Simulation summary

Q: What does vdW-DF3-opt2 give for tetragonal Ag1 Cu1 In2 S4 (100) [I4̄2m] (11.3 Å slab) (remark: doubtful: it includes the strain energy of another functional's geometry)?
A: The surface energy is 1.01 J/m².

Q: What does HISS give for tetragonal Al1 Pd5 Zn4 (110) [P4/mmm] (8.6 Å slab) (remark: doubtful: it includes the strain energy of another functional's geometry)?
A: The surface energy is 1.28 J/m².

Task: estimate the hybrid DFT (HSE06) result for rhombohedral Ga1 In3 Te4 (112̄0) [R3̄m] (4.3 Å slab) (remark: doubtful: it includes the strain energy of another functional's geometry).
Answer: surface energy 0.08 J/m²

Q: What does DFT (r2SCAN) give for trigonal In1 N2 Sc1 (112̄0) [P3m1] (8.9 Å slab)?
A: The surface energy is 1.61 J/m².

Q: What does DFT (r2SCAN) give for tetragonal Co1 Rh1 Si2 Sr1 (100) [I4̄m2] (6.0 Å slab)?
A: The surface energy is 1.57 J/m².

Q: What does PET-OMat-S (machine-learned potential) give for hexagonal Al3 Co2 Ti3 (101̄0) [P6̄2m] (17.4 Å slab)?
A: The surface energy is 2.18 J/m².

Task: estimate the MACE-MPA-0 (machine-learned potential) result for the (10-10) surface of PdAuIn2 [P-3m1] (7.3 Å film).
Answer: surface energy 0.57 J/m²

Task: estimate the SevenNet-l3i5 (machine-learned potential) result for the (110) surface of Sc4Ru3Si [P4/mmm] (6.9 Å film).
Answer: surface energy 1.32 J/m²

Task: estimate the PET-OMat-S (machine-learned potential) result for orthorhombic K2 Ni3 Se4 (010) [Fddd] (10.4 Å slab).
Answer: surface energy 0.65 J/m²

Q: What does DFT (LDA) give for hexagonal Ga3 Pd1 Sc2 (101̄0) [P6₃/mmc] (13.7 Å slab) (remark: doubtful: it includes the strain energy of another functional's geometry)?
A: The surface energy is 1.52 J/m².

Q: What does WC give for tetragonal Mg1 Rh1 Zr2 (110) [P4mm] (6.8 Å slab) (remark: doubtful: it includes the strain energy of another functional's geometry)?
A: The surface energy is 1.78 J/m².

Task: estimate the DFT (PBEsol) result for tetragonal Hf1 Nb1 Sn1 (001) [I4/mmm] (15.2 Å slab).
Answer: surface energy 1.28 J/m²

Q: What does DFT (LDA) give for orthorhombic C1 Si2 Sn1 (100) [Fmm2] (12.8 Å slab) (remark: doubtful: it includes the strain energy of another functional's geometry)?
A: The surface energy is 1.12 J/m².

Q: What does optB88-vdW give for tetragonal Ag1 Ba1 Cu1 Sb2 (100) [P4/nmm] (7.1 Å slab) (remark: doubtful: it includes the strain energy of another functional's geometry)?
A: The surface energy is 0.65 J/m².

Q: What does HISS give for tetragonal Ag1 Al2 Zr2 (100) [P4/mbm] (6.6 Å slab) (remark: doubtful: it includes the strain energy of another functional's geometry)?
A: The surface energy is 2.02 J/m².

Task: estimate the r2SCAN+D4 result for the (110) surface of AgCu4 [I4/mmm] (7.5 Å film).
Answer: surface energy 1.71 J/m²